DFT results

r2SCAN+rVV10 run on otherwise clean GaN(10-10) surface, reaction SiH2Cl2(g) + NH2* → NH(SiH2Cl)* + HCl(g) (exchange with a surface group; the two bonds swap partners) at a surface Ga atom, N-H at a neighbouring site, 1.32 nm² periodic surface cell finished: Si-N internuclear distance across the new bond in the optimized product structure = 1.67 Å